{"formula": "rhombohedral SnBi2Se4", "sg": "No. 160", "xc": "hybrid DFT (HSE06)", "remark": "without spin-orbit coupling", "theoretical band gap [eV]": 0.00}
{"formula": "Bi3SbS6", "sg": "P21/m", "xc": "hybrid DFT (HSE06)", "theoretical band gap [eV]": 1.85}
{"formula": "CaH2P2O7", "sg": "C2/c", "xc": "hybrid DFT (HSE06)", "theoretical band gap [eV]": 7.76}
{"formula": "Ba3BiBO3", "sg": "P63/mmc", "xc": "hybrid DFT (HSE06)", "theoretical band gap [eV]": 2.29}
{"formula": "tetragonal SnK", "sg": "No. 142", "xc": "hybrid DFT (HSE06)", "theoretical band gap [eV]": 1.20}
{"formula": "cubic SnCa6O8", "sg": "No. 225", "xc": "r2SCANh", "theoretical band gap [eV]": 4.76}
{"formula": "tetragonal CuDyOSe", "sg": "No. 129", "xc": "hybrid DFT (HSE06)", "remark": "4f levels left out", "theoretical band gap [eV]": 2.40}
{"formula": "monoclinic AgInSe2O8", "sg": "No. 12", "xc": "TASK", "theoretical band gap [eV]": 2.23}
{"formula": "tetragonal TbPO4", "sg": "No. 141", "xc": "hybrid DFT (HSE06)", "remark": "4f levels left out", "theoretical band gap [eV]": 7.88}
{"formula": "monoclinic ZrPbO4", "sg": "No. 13", "xc": "hybrid DFT (HSE06)", "theoretical band gap [eV]": 3.34}
{"formula": "monoclinic NbSnO4", "sg": "No. 8", "xc": "DFT (r2SCAN)", "theoretical band gap [eV]": 1.27}
{"formula": "ThPtSi", "sg": "P-6m2", "xc": "DFT (r2SCAN)", "theoretical band gap [eV]": 0.00}
{"formula": "orthorhombic In5As3S3", "sg": "No. 25", "xc": "HSEsol", "theoretical band gap [eV]": 0.97}
{"formula": "Tl2Ag2HfTe4", "sg": "C222", "xc": "hybrid DFT (HSE06)", "theoretical band gap [eV]": 1.70}
{"formula": "SrZr(BO3)2", "sg": "R-3", "xc": "hybrid DFT (HSE06)", "theoretical band gap [eV]": 6.49}
{"formula": "monoclinic SnBaS2", "sg": "No. 14", "xc": "hybrid DFT (HSE06)", "theoretical band gap [eV]": 2.38, "lab value": "band gap = 2.4 eV (monoclinic)"}
{"formula": "tetragonal SnTi4Sb", "sg": "No. 107", "xc": "DFT (r2SCAN)", "theoretical band gap [eV]": 0.00}
{"formula": "cubic SrK3", "sg": "No. 221", "xc": "DFT (r2SCAN)", "theoretical band gap [eV]": 0.00}
{"formula": "Be2SeS", "sg": "P-4m2", "xc": "hybrid DFT (HSE06)", "theoretical band gap [eV]": 3.41}
{"formula": "monoclinic Al2Sr3As4", "sg": "No. 15", "xc": "r2SCANh", "theoretical band gap [eV]": 1.97}
{"formula": "orthorhombic RuY3", "sg": "No. 62", "xc": "DFT (r2SCAN)", "theoretical band gap [eV]": 0.00}
{"formula": "orthorhombic HfAgRbSe3", "sg": "No. 63", "xc": "DFT (r2SCAN)", "theoretical band gap [eV]": 0.82}
{"formula": "BaSn3O4", "sg": "P-62c", "xc": "r2SCAN+rVV10", "theoretical band gap [eV]": 2.10}
{"formula": "tetragonal In4Au3K", "sg": "No. 123", "xc": "r2SCAN+rVV10", "theoretical band gap [eV]": 0.00}
{"formula": "HgGa4Sb4Te", "sg": "Cm", "xc": "hybrid DFT (HSE06)", "theoretical band gap [eV]": 0.49}
{"formula": "tetragonal Au2PdCa", "sg": "No. 123", "case": "no spin", "xc": "DFT (r2SCAN)", "theoretical band gap [eV]": 0.00}
{"formula": "monoclinic HgAg2GeTeS3", "sg": "No. 8", "xc": "hybrid DFT (HSE06)", "theoretical band gap [eV]": 0.83}
{"formula": "orthorhombic Ru2Sc7Te2", "sg": "No. 44", "xc": "hybrid DFT (HSE06)", "theoretical band gap [eV]": 0.00}
{"formula": "monoclinic NbCsS5", "sg": "No. 14", "xc": "r2SCANh", "theoretical band gap [eV]": 2.20}
{"formula": "cubic Re4As5S4", "sg": "No. 216", "xc": "DFT (r2SCAN)", "theoretical band gap [eV]": 0.00}
{"formula": "monoclinic TiCrLaCaO6", "sg": "No. 8", "xc": "hybrid DFT (HSE06)", "theoretical band gap [eV]": 3.59}
{"formula": "orthorhombic SnAg2SrSe4", "sg": "No. 23", "xc": "r2SCAN+rVV10", "theoretical band gap [eV]": 0.16}